formula  case  functional  remark  ΔE of the initial state vs. lone neutral DB, free H2 and one hole at E_VBM(Si0.75Ge0.25) [eV]  transition-state energy relative to an isolated neutral dangling bond, gas-phase H2 and a hole at the valence-band maximum of Si0.75Ge0.25 [eV]  E_FS relative to isolated DB⁰ + H2(g) + h⁺ at the Si0.75Ge0.25 VBM [eV]
SiO2 on Si0.75Ge0.25(110) with the in-plane lattice parameter of the Si0.75Ge0.25 fixed to that of Si  Si dangling bond (backed by three Si, a centre of the Pb family) near the interface, 0.9 Å into the Si0.75Ge0.25 from interface 1, total charge +1, reaction: Si-H + H on an anion → bare Si + H2  HSE  one path at one site in one model; this method missed its lab check  -0.24  0.56  0.18